| compound | system | method | remark | enthalpy at 298 K relative to the separated reactants [kJ/mol] |
|---|---|---|---|---|
| precursor complex for the gas-phase ReCl5 + SiCl2 → Re(SiCl3)Cl4 insertion | triplet | r2SCAN-D4//ωB97X-D3(BJ) | not checked against measurements; strong spin-orbit coupling is left out | -57.9 |
| post-reaction complex of the ligand exchange W(CH3)3F3 + Al(CH3)3 → W(CH3)4F2 + Al(CH3)2F in the gas phase | singlet | PBE0-D3(BJ)//ωB97X-D3(BJ) | not checked against measurements | -147.3 |
| reactant complex of the gas-phase protolysis Cu(dmap)2 + HCOOH → Cu(HCOO)(dmap) + Hdmap | doublet; Hdmap: 1-dimethylamino-2-propanol, dmap: 1-dimethylamino-2-propoxide | r2SCAN-D4//ωB97X-D3(BJ) | not checked against measurements | -73.1 |
| encounter complex in the gas-phase protolytic reaction of SiH2I2 with HN(CH3)2 yielding SiH2IN(CH3)2 and HI | singlet | PBE0-D3(BJ)//ωB97X-D3(BJ) | not checked against measurements | -37.7 |